Calculated properties

| crystal | symmetry | system | method | CQ(⁶⁹Ga) [MHz] | EFG asymmetry parameter η | integrated spin magnetization in the atom's Voronoi volume [electrons] | l = 0 projected spin population in the atom's PAW sphere [electrons] | PAW-sphere p spin population of the atom [electrons] | d contribution to the site's PAW-sphere spin magnetisation [electrons] |
|---|---|---|---|---|---|---|---|---|---|
| wurtzite GaN | P63mc | Mn on Ga's site next to O on N's site, charge +1, spin 2, about Cs symmetry, nucleus: Ga with 4 N at 1.93 to 1.95 Å, 3.23 Å from the atom with the most spin, mean of 2 alike | HSE06 hybrid DFT | -3.79 | 0.36 | 0.012 | 0.003 | 0.006 | 0.003 |